{"compound": "cubic MgTiCo2", "space_group": "Fm-3m", "method": "r2SCAN", "450 nm reflectance [%]": 55, "550 nm reflectance [%]": 52, "633 nm reflectance [%]": 51, "650 nm reflectance [%]": 52}
{"compound": "monoclinic KBC9N3F5", "space_group": "P21/c", "method": "r2SCAN shifted to the HSE06 gap", "refractive index n (λ → ∞)": 1.59, "electronic dielectric constant": 2.54, "index of refraction at 589 nm": 1.62, "long-wavelength Δn": 0.172, "birefringence Δn at 589 nm": 0.189, "ν_d": 32}